## SnSeTe, two-dimensional crystal
DFT (PBE) results
mean distance to the nearest neighbour: 2.898 Å
height between the outermost atoms: 4.087 Å
lattice constant a: 3.733 Å
mean distance from the Sn site to its 6 nearest neighbours: 2.982 Å

## LuBiAl2O6 [P4/mmm, tetragonal], on the lattice of LaBiAl2O6
r2SCAN meta-GGA results
mean distance to the nearest neighbour: 2.038 Å
mean distance from the Lu site to its 12 nearest neighbours: 2.646 Å

## Ti3SnSe8, two-dimensional crystal, +1% biaxial strain in its plane
DFT (PBEsol) results
mean distance to the nearest neighbour: 2.567 Å
height between the outermost atoms: 3.085 Å
shortest distance from Ti to its first shell of neighbours: 2.554 Å
longest distance from Ti to its first shell of neighbours: 2.567 Å

## Ti2CO2 [I-4m2, tetragonal], on the lattice of Ge2CO2
PBE+D3(BJ) results
mean distance to the nearest neighbour: 1.855 Å
mean distance from the Ti site to its 4 nearest neighbours: 1.914 Å